Calculated properties

| Compound | Space group | Case | Functional | Result |
|---|---|---|---|---|
| B$_{6}$Co$_{6}$CrMn$_{4}$V | Pm, #6 | (102)-oriented surface | DFT-r2SCAN | E$_{surf}$ 3.1 J/m² |
| ClCuP | Cmcm, #63 | - | r2SCAN+rVV10 | net magnetization 0.0 μB per atom |
| SbC2N2F5 | Cmcm | (041) surface | r2SCAN+rVV10 | E$_{surf}$ 0.2 J/m² |
| Fe$_{3}$Mn | Pm$\bar{3}$m, #221 | (111)-oriented surface | DFT-r2SCAN | E$_{surf}$ 2.3 J/m² |
| RuMn3H | P4/mmm, tetragonal | - | DFT-r2SCAN | bulk modulus B$_{0}$ 125 GPa |
| Al$_{3}$Pt$_{2}$V | P2$_{1}$/m, #11 | - | DFT-r2SCAN | net magnetization 0.0 μB per atom |
| C$_{2}$HfN$_{5}$Sc | C2/m, #12 | - | r2SCAN+rVV10 | E$_{form}$ -1.1 eV/atom |
| H$_{3}$Pd$_{4}$ | Pm$\bar{3}$m, #221 | - | DFT (LDA) | shear elastic modulus 54 GPa; Young's modulus 150 GPa |
| AlO$_{5}$W | P$\bar{4}$2$_{1}$m, #113 | - | r2SCAN+rVV10 | atomic volume 11 Å^3/atom |
| BiO$_{5}$Sr$_{3}$ | P1, #1 | - | DFT-r2SCAN | calculated band-gap energy 2.2 eV |
| AgCsI$_{2}$ | Cmcm, #63 | - | DFT-r2SCAN | bulk modulus B$_{0}$ 15 GPa |
| N$_{2}$NiSr$_{2}$ | I4/mmm, #139 | - | r2SCAN+rVV10 | theoretical density 4.85 g/cm3; energy relative to competing phases -68 meV per atom; cohesive energy 4.45 eV/atom |